Calculated properties

DFT-r2SCAN run on a-InGaZnO4 cooled at a rate of 3 × 10¹² K/s, In atom (neighbours O at 2.09, 2.11, 2.13, 2.18 and 2.23 Å; nearest metal Zn at 2.97 Å; 2.16 Å from the defect) at an O vacancy holding one H (charge 0; as H on metal; the missing O was bonded to 3 In; nearest metals In at 2.1 Å, In at 2.1 Å, In at 2.2 Å, Zn at 2.9 Å and Ga at 3.5 Å) (remark: not checked against measurements; a learned potential made the glass; it may ionize in a larger cell; this method's Ga and In couplings were 30 to 70% too small in two measured radicals; the isotropic part lacks core polarization; this form is never the stable one in HSE06) finished: isotropic hyperfine interaction with the indium-115 nucleus = 947 MHz, weakest principal hyperfine coupling to the indium-115 nucleus = 913 MHz, ¹¹⁵In hyperfine interaction along the principal axis of second-strongest coupling = 916 MHz, A_max(¹¹⁵In) (hyperfine principal value of largest magnitude) = 1013 MHz